Computed values

LaPdPt4 (Cmmm) by DFT (PBEsol) -> formation energy -0.69 eV atom⁻¹
MgSb2F12 (magnesium hexafluoroantimonate) (P-1) by HSE06+D3(BJ) -> formation energy -2.62 eV atom⁻¹
Sc3Ga2N5 (C2/m) by DFT (r2SCAN) -> formation energy -1.34 eV atom⁻¹
TiV2MoN4 (P3m1) by RPA@r²SCAN (remark: doubtful: it includes the strain energy of another functional's geometry) -> formation energy -1.01 eV atom⁻¹
Rb2RuBr6 (Fm-3m) by OFR2 -> formation energy -1.24 eV atom⁻¹
MgHg3S2Te2 (R3m) by r²SCAN+rVV10 -> formation energy -0.38 eV atom⁻¹
HfWZr2C4 (Pmmm) by DFT (r2SCAN) -> formation energy -0.78 eV atom⁻¹
Cr3N2 (R-3m) by RPA@r²SCAN -> formation energy -0.47 eV atom⁻¹